Simulation summary

Task: estimate the r2SCAN result for IrIn3(111) surface in P42/mnm, tetragonal (top layer In, then 2 In and, on the other side, top layer 2 In, then Ir).
Answer: mean surface energy 0.75 J/m² and mean tensile surface stress averaged over directions 1.9 N/m

Task: estimate the r2SCAN result for Ni2TaGa(111) surface in Fm-3m, cubic (top layer Ga, then Ni and, on the other side, top layer Ni, then Ta).
Answer: mean surface energy 2.26 J/m² and mean tensile surface stress averaged over directions 0.6 N/m